DFT results

amorphous In-Ga-Zn oxide (In:Ga:Zn = 2:3:1), O atom (bonded to 2 Ga; 1.75 Å from the defect) at interstitial H (charge -1; as a hydroxyl; nearest metals Zn at 2.5 Å, Ga at 2.5 Å, Ga at 2.6 Å, Ga at 2.8 Å and Ga at 3.2 Å) by LAK on r²SCAN geometries (remark: such values missed their lab check; a learned potential made the glass; metals trap two of the electrons, and in HSE06 such forms are almost never as stable as charge +1) => quadrupole coupling C_Q of ¹⁷O -5.74 MHz
InGaZnO4 in the amorphous phase, O atom (bonded to 2 Ga and 1 Zn; 3.16 Å from the defect) at an O vacancy (charge +2; the missing O was bonded to 1 Ga and 2 Zn; nearest metals Zn at 2.6 Å, Zn at 2.8 Å, Zn at 2.9 Å, Ga at 2.9 Å and Ga at 3.5 Å) by HSE06 on r²SCAN geometries (remark: such values missed their lab check; a learned potential made the glass) => quadrupole coupling C_Q of ¹⁷O 6.03 MHz
amorphous 2:2:1 indium-gallium-zinc oxide, O atom (bonded to 1 In and 2 Ga at 1.85 to 2.14 Å), pristine structure from quench run 8 by r²SCAN with semicore states (remark: such values missed their lab check; a learned potential made the glass) => quadrupole coupling C_Q of ¹⁷O 5.23 MHz
amorphous 1:1:2 indium-gallium-zinc oxide, O atom (bonded to 2 In and 1 Ga; 3.13 Å from the defect) at an O vacancy holding two H (charge +2; as one H on metal and a hydroxyl; the missing O was bonded to 1 In and 3 Zn; nearest metals Zn at 2.0 Å, Zn at 2.0 Å, In at 2.1 Å, Zn at 2.4 Å and Zn at 3.6 Å) by HSE06 on r²SCAN geometries (remark: such values missed their lab check; a learned potential made the glass) => quadrupole coupling C_Q of ¹⁷O 6.39 MHz
non-crystalline In-Ga oxide of metal composition In:Ga = 1:1, O atom (bonded to 3 In and 1 Ga; 3.75 Å from the defect) at an O vacancy holding one H (charge +1; as H on metal; the missing O was bonded to 3 In; nearest metals In at 2.0 Å, In at 2.2 Å, In at 2.5 Å, Ga at 3.4 Å and In at 3.4 Å) by HSE06 on r²SCAN geometries (remark: such values missed their lab check; a learned potential made the glass) => quadrupole coupling C_Q of ¹⁷O 1.43 MHz
Ga2O3 in the amorphous phase, O atom (bonded to 3 Ga; 3.64 Å from the defect) at interstitial H (charge +1; as a hydroxyl; nearest metals Ga at 2.2 Å, Ga at 2.3 Å, Ga at 2.6 Å, Ga at 2.9 Å and Ga at 2.9 Å) by DFT-r2SCAN (remark: such values missed their lab check; a learned potential made the glass; includes a lasting rearrangement of the glass) => quadrupole coupling C_Q of ¹⁷O 5.22 MHz, field-gradient asymmetry η 0.37
amorphous 2:1:2 indium-gallium-zinc oxide, O atom (bonded to 3 In at 2.05 to 2.10 Å), pristine structure from quench run 3 by HSE06 on r²SCAN geometries (remark: such values missed their lab check; a learned potential made the glass) => quadrupole coupling C_Q of ¹⁷O 6.96 MHz
amorphous 1:3:2 indium-gallium-zinc oxide, O atom (bonded to 2 Ga and 2 Zn; to 2 Ga and 1 Zn without the defect; 3.13 Å from the defect) at an O vacancy holding one H (charge -1; as H on metal; the missing O was bonded to 1 In, 1 Ga and 1 Zn; nearest metals Zn at 1.8 Å, In at 2.3 Å, Ga at 2.8 Å, Zn at 3.2 Å and Ga at 3.5 Å) by HSE06 on r²SCAN geometries (remark: such values missed their lab check; a learned potential made the glass; metals trap two of the electrons, and in HSE06 such forms are almost never as stable as charge +1; includes a lasting rearrangement of the glass) => quadrupole coupling C_Q of ¹⁷O 4.44 MHz
amorphous 1:1:4 indium-gallium-zinc oxide, O atom (of a hydroxyl; neighbours Ga at 1.88 Å (which has 4 O), Zn at 2.05 Å (5 O), Zn at 2.24 Å (5 O); H at 1.010 Å; 1.01 Å from the defect) at interstitial H (charge +1; as a hydroxyl; nearest metals Zn at 2.3 Å, Ga at 2.4 Å, Ga at 2.7 Å, Zn at 2.8 Å and Zn at 3.2 Å) by DFT-r2SCAN (remark: such values missed their lab check; a learned potential made the glass; includes a lasting rearrangement of the glass; the sign means little, as η is near 1) => quadrupole coupling C_Q of ¹⁷O -4.49 MHz, field-gradient asymmetry η 0.90
amorphous 2:1:1 indium-gallium-zinc oxide, O atom (bonded to 2 In and 1 Zn; 3.75 Å from the defect) at an O vacancy (charge 0; the missing O was bonded to 2 In and 2 Zn; nearest metals Zn at 1.6 Å, Zn at 1.9 Å, In at 2.1 Å, In at 2.5 Å and Ga at 3.4 Å) by HSE06 on r²SCAN geometries (remark: such values missed their lab check; a learned potential made the glass) => quadrupole coupling C_Q of ¹⁷O 2.04 MHz
amorphous 10:1:1 indium-gallium-zinc oxide, O atom (bonded to 4 In at 2.15 to 2.26 Å), pristine structure from quench run 1 by HSE06 on r²SCAN geometries (remark: such values missed their lab check; a learned potential made the glass) => quadrupole coupling C_Q of ¹⁷O 1.90 MHz
In2O3 in the amorphous phase, O atom (bonded to 4 In; 3.38 Å from the defect) at interstitial H (charge +1; as a hydroxyl; nearest metals In at 2.5 Å, In at 2.6 Å, In at 2.7 Å, In at 2.8 Å and In at 3.0 Å) by LAK on r²SCAN geometries (remark: such values missed their lab check; a learned potential made the glass) => quadrupole coupling C_Q of ¹⁷O -3.16 MHz
non-crystalline Ga-Zn oxide of metal composition Ga:Zn = 1:5, O atom (bonded to 4 Zn; 2.73 Å from the defect) at interstitial H (charge -1; as H on metal; nearest metals Zn at 1.6 Å, Zn at 1.7 Å, Zn at 2.2 Å, Zn at 2.8 Å and Zn at 3.2 Å) by DFT-r2SCAN (remark: such values missed their lab check; a learned potential made the glass; usually not the lowest form at this charge; includes a lasting rearrangement of the glass) => quadrupole coupling C_Q of ¹⁷O -1.93 MHz, field-gradient asymmetry η 0.17
amorphous 3:2:1 indium-gallium-zinc oxide, O atom (bonded to 2 In and 1 Ga; 2.52 Å from the defect) at an O vacancy holding one H (charge -1; as H on metal; the missing O was bonded to 3 In and 1 Ga; nearest metals Ga at 1.6 Å, In at 1.7 Å, In at 2.3 Å, In at 2.5 Å and Ga at 3.7 Å) by LAK on r²SCAN geometries (remark: such values missed their lab check; a learned potential made the glass; it may ionize in a larger cell; metals trap two of the electrons, and in HSE06 such forms are almost never as stable as charge +1) => quadrupole coupling C_Q of ¹⁷O 4.95 MHz
amorphous In-Ga-Zn oxide (In:Ga:Zn = 4:2:3), O atom (bonded to 1 In and 2 Ga; 3.83 Å from the defect) at an O vacancy holding two H (charge +2; as one H on metal and a hydroxyl; the missing O was bonded to 3 In and 1 Zn; nearest metals In at 2.0 Å, Zn at 2.1 Å, In at 2.3 Å, In at 2.7 Å and Ga at 3.1 Å) by HSE06 on r²SCAN geometries (remark: such values missed their lab check; a learned potential made the glass; the sign means little, as η is near 1) => quadrupole coupling C_Q of ¹⁷O 4.71 MHz
non-crystalline In-Ga oxide of metal composition In:Ga = 1:2, O atom (bonded to 2 In and 2 Ga at 1.82 to 2.62 Å), pristine structure from quench run 2 by LAK on r²SCAN geometries (remark: such values missed their lab check; a learned potential made the glass; the sign means little, as η is near 1) => quadrupole coupling C_Q of ¹⁷O -3.27 MHz